Cu(111) (clean surface), reaction Hf(NMe2)4 → C8H23HfN4* + H* (by C-H scission; Hf(NMe2)4 = tetrakis(dimethylamido)hafnium) at a full inhibitor layer of 1,2,4-triazole (bound by triazole → C2H2N3* + ½ H2; 5.4 per nm²), cell footprint 1.48 nm² / r2SCAN+rVV10 (remark: not checked against measurements; the inhibitors move aside, over an unknown barrier) / ΔE‡ relative to the separated reactants: -0.65 eV / surface reaction barrier starting from the adsorbed state: 1.30 eV / E(adsorbed products) − E(separated reactants): -2.06 eV
amorphous SiO2 with 4.1 OH per nm², reaction O-[C4H12NSi]* + RuCp2 → O-Ru(C5H5)* + [C4H12NSi]C5H5 (RuCp2 = bis(cyclopentadienyl)ruthenium) at a full inhibitor layer of bis(dimethylamino)dimethylsilane (bound by SiMe2(NMe2)2 + H* → SiC4H12N* + C2H7N; 2.1 per nm²), 1.45 nm² cell / rev-vdW-DF2//r2SCAN+rVV10 (remark: not checked against measurements; a higher saddle may lie on the way; from a constrained structure, not a true saddle; one patch of a glass that a learned potential made; the slab has a lower form) / ΔE‡ relative to the separated reactants: 3.55 eV / surface reaction barrier starting from the adsorbed state: 4.24 eV
a-Ta2O5 (4.7 OH/nm²), reaction O-[C3H9Si]* + Hf(NMe2)4 → O-Hf(NMe2)3* + [C3H9Si]NMe2 (Hf(NMe2)4 = tetrakis(dimethylamido)hafnium) at a full inhibitor layer of (dimethylamino)trimethylsilane (bound by SiMe3(NMe2) + H* → SiC3H9* + C2H7N; 3.9 per nm²), less one molecule per cell,, cell footprint 1.27 nm² / optB88-vdW//r2SCAN+rVV10 (remark: not checked against measurements; from a constrained structure, not a true saddle; one patch of a glass that a learned potential made; the slab has a lower form) / ΔE‡ relative to the separated reactants: 1.02 eV / surface reaction barrier starting from the adsorbed state: 1.90 eV
amorphous HfO2 with 6.7 OH per nm², reaction O-H* + Hf(NEtMe)4 → O-Hf(NEtMe)3* + HNEtMe (Hf(NEtMe)4 = tetrakis(ethylmethylamido)hafnium) at a full inhibitor layer of trimethoxy(propyl)silane (bound by Si(nPr)(OMe)3 + H* → SiC5H13O2* + CH4O; 2.5 per nm²), less one molecule per cell,, 1.19 nm² cell / rev-vdW-DF2//r2SCAN+rVV10 (remark: not checked against measurements; one patch of a glass that a learned potential made) / ΔE‡ relative to the separated reactants: 0.59 eV / increase in TS energy caused by the inhibitor, relative to the uninhibited surface, each at its best site: 2.35 eV / E(adsorbed products) − E(separated reactants): -0.44 eV / E(separated products) − E(separated reactants): -0.40 eV
amorphous SiOₓ with x = 1.75 (modelled as Si40O70), reaction Si-Si + HF → Si-F + H-Si of one molecule with one Si-Si bond, at one 2.32 Å bond picked as typical, with the attacked Si bonded to 3 O and 1 Si, and the leaving Si to 3 O and 1 Si at angles of 104°, 114° and 115° to the bond / r2SCAN+rVV10 (remark: barely checked against measurements; the glass is a bond-switching model; other bonds change too; probably about 0.2 eV too low, to judge by coupled cluster on molecules) / saddle-point energy (isolated molecule + pristine glass taken as zero): 1.22 eV / ΔE‡ relative to the molecule's lowest minimum beside the bond: 1.75 eV
Ru(0001) (clean surface), reaction [C6H6N]* + Ru(PhEt)(Et-chd) → [C6H6N]Ru(PhEt)* + Et-chd (Ru(PhEt)(Et-chd) = (1-ethyl-1,4-cyclohexadiene)(ethylbenzene)ruthenium) at a full inhibitor layer of aniline (bound by aniline → C6H6N* + ½ H2; 1.9 per nm²), less one molecule per cell,, cell footprint 1.57 nm² / r2SCAN+rVV10 (remark: not checked against measurements; from a constrained structure, not a true saddle) / ΔE‡ relative to the separated reactants: 0.49 eV / surface reaction barrier starting from the adsorbed state: 3.53 eV
a-Si3N4 with 4.3 NH2/nm² and 4.3 NH/nm², reaction [C5H7O2]* + Hf(OtBu)4 → OtBu* + [C5H7O2]Hf(OtBu)3 (Hf(OtBu)4 = tetrakis(tert-butoxo)hafnium) at a full inhibitor layer of acetylacetone (enol) (bound by Hacac + NH2* → C5H7O2* + NH3; 3.4 per nm²), less one molecule per cell,, cell footprint 1.16 nm² / rev-vdW-DF2//r2SCAN+rVV10 (remark: not checked against measurements; from a constrained structure, not a true saddle; its edge-sharing tetrahedra may be unusually reactive; one patch of a glass that a learned potential made; the slab has a lower form) / ΔE‡ relative to the separated reactants: 3.77 eV
a-Al2O3 (7.2 OH/nm²), reaction O-[C4H12NSi]* + MoCp2H2 → O-MoH(C5H5)2* + [C4H12NSi]H (MoCp2H2 = bis(cyclopentadienyl)dihydridomolybdenum) at a full inhibitor layer of bis(dimethylamino)dimethylsilane (bound by SiMe2(NMe2)2 + H* → SiC4H12N* + C2H7N; 1.8 per nm²), cell footprint 1.11 nm² / HSE06-D3(BJ)//r2SCAN+rVV10 (remark: not checked against measurements; from a constrained structure, not a true saddle; one patch of a glass that a learned potential made; the slab has a lower form; the true top may be higher) / ΔE‡ relative to the separated reactants: 2.34 eV / surface reaction barrier starting from the adsorbed state: 2.98 eV
bare Mo(110), reaction Mo(NtBu)2(NMe2)2 → Mo(NtBu)2(NMe2)* + NMe2* (Mo(NtBu)2(NMe2)2 = bis(tert-butylimido)bis(dimethylamido)molybdenum) at a full inhibitor layer of acetylacetone (enol) (bound by Hacac → C5H7O2* + ½ H2; 3.3 per nm²), less one molecule per cell,, 1.54 nm² cell / optB88-vdW//r2SCAN+rVV10 (remark: not checked against measurements) / ΔE‡ relative to the separated reactants: 0.78 eV / surface reaction barrier starting from the adsorbed state: 1.91 eV / increase in TS energy caused by the inhibitor, relative to the uninhibited surface, each at its best site: 4.80 eV
W(110) (clean surface), reaction MoCl5 → MoCl4* + Cl* at a full inhibitor layer of hexafluoroacetylacetone (enol) (bound by Hhfac → C5HO2F6* + ½ H2; 2.0 per nm²), less one molecule per cell,, cell footprint 1.48 nm² / rev-vdW-DF2//r2SCAN+rVV10 (remark: not checked against measurements; from a constrained structure, not a true saddle) / ΔE‡ relative to the separated reactants: -5.66 eV / increase in TS energy caused by the inhibitor, relative to the uninhibited surface, each at its best site: 0.48 eV
sp²-bonded amorphous BN, reaction B-N + HF → B-F + H-N of one molecule with one B-N bond, single typical site: bond length 1.46 Å, B under attack with 3 N neighbors, departing N with 3 B neighbors and angles to the bond of 121° and 129° / r2SCAN on r2SCAN+rVV10 geometries (remark: barely checked against measurements; the glass is a bond-switching model; probably about 0.2 eV too low, to judge by coupled cluster on molecules) / saddle-point energy (isolated molecule + pristine glass taken as zero): 0.78 eV / ΔE‡ relative to the molecule's lowest minimum beside the bond: 1.17 eV
w-CoO(0001) with a bridging OH density of 5.7 × 10¹⁴ cm⁻² (Co native oxide model), reaction [C5H7O2]* + Hf(NMe2)4 → NMe2* + [C5H7O2]Hf(NMe2)3* (Hf(NMe2)4 = tetrakis(dimethylamido)hafnium) at a full inhibitor layer of acetylacetone (enol) (bound by Hacac + OH* → C5H7O2* + H2O; 2.8 per nm²), cell footprint 1.40 nm² / r2SCAN+rVV10 (remark: not checked against measurements; a higher saddle may lie on the way; an unconfirmed saddle; other bonds change too) / ΔE‡ relative to the separated reactants: 2.34 eV / surface reaction barrier starting from the adsorbed state: 3.10 eV